amorphous SiO2 with 4.1 OH per nm², reaction O-[C3H9Si]* + HfCp2Me2 → O-Hf(C5H5)2Me* + [C3H9Si]Me (HfCp2Me2 = bis(cyclopentadienyl)dimethylhafnium) at a full inhibitor layer of (dimethylamino)trimethylsilane (bound by SiMe3(NMe2) + H* → SiC3H9* + C2H7N; 2.8 per nm²), 1.45 nm² cell, gas at 10 Pa | transition-state theory on rev-vdW-DF2//r²SCAN+rVV10 (remark: not checked against measurements; a higher saddle may lie on the way; from a constrained structure, not a true saddle; one patch of a glass that a learned potential made; the slab has a lower form; with estimated vibrations) | log10(r_net / s⁻¹) per site at 150 °C, competing reactions neglected: -32.4 | log10(r_net / s⁻¹) per site at 250 °C, competing reactions neglected: -26.6 | log10(r_net / s⁻¹) per site at 350 °C, competing reactions neglected: -22.6
IGZO [P2/m], P on the O site, Ga and Zn ordered in rows, charge +2, spin 1/2, on the O site with 2 Ga and 2 Zn at a mean 2.03 Å, about C1 symmetry, nucleus: O with 1 P at 1.61 Å and 1 In at 2.20 Å, 1.61 Å from the atom with the most spin | DFT-HSE06 (remark: this charge is never the stable one; the sign means little, as η is near 1) | ¹⁷O NQCC: -6.29 MHz | quadrupolar asymmetry parameter ηQ: 0.94